DFT results

intermetallic CrFe2Al(110) surface (Fm-3m), 7.9 Å thick film by MACE-MPA-0 (machine-learned potential) -> surface energy 2.08 J/m2
GaAl2P2As (P3m1) by PBE+D3(BJ) -> calculated widest gap near the Fermi level 1.224 eV, calculated gap between filled and empty levels 1.224 eV
Pb4HfTiSn2O12 (I4mm) by PBEsol+U -> hole mass (harmonic mean over directions) 0.764 m_e
tetragonal BaTiO3 (P4mm), neutral Ti-on-Ba antisite, 40-atom cell by WC (remark: doubtful: the moment doesn't fit the electron count, so bands are partly filled on this k-mesh) -> calculated widest gap near the Fermi level 2.322 eV, calculated gap between filled and empty levels 0.000 eV [experiment: BaTiO3 (P4mm): band gap 3.1 eV (undoped, approximate)]
cobalt(II) chloride (I-42d), In incorporated on the Co sublattice (In(Co)), substitution level 1/10 by DFT-PBE -> lattice constant a 5.888 Å, lattice constant c 10.10 Å, mean distance from the doped site to its 4 nearest neighbours 2.498 Å, change in volume per atom 4.958 %
In2Ga2SSe3 (Cm) by PBE+D3(BJ) -> hole mass (harmonic mean over directions) 0.195 m_e
PdSeO3, neutral Se vacancy in a sheet, 20-atom cell by DFT-HSE06 (remark: doubtful) -> electron affinity 4.67 eV
potassium phosphide(0001) surface (P63/mmc), 15.2 Å thick film by DFT-r2SCAN -> ionization potential 2.06 eV
Al2SiO5 (Pnnm) by HSE06@PBE -> calculated widest gap near the Fermi level 6.861 eV, calculated gap between filled and empty levels 6.861 eV [experiment: band gap 9.2 eV (andalusite, 300 K, normal-incidence specular reflectance)]
InGaPAs (Pmm2) by DFT (LDA) -> calculated gap between filled and empty levels 0.087 eV
tantalum niobium nitride TaNb5N6 (Cm) by DFT-PBEsol -> density of states within about 0.4 eV of the Fermi level 0.209 states/eV per atom
monazite-type bismuth(III) arsenate, neutral missing O atom (v(O)) (site 3 of 4), 24-atom simulation cell, with respect to the elemental phases by DFT-PBEsol -> formation energy 1.58 eV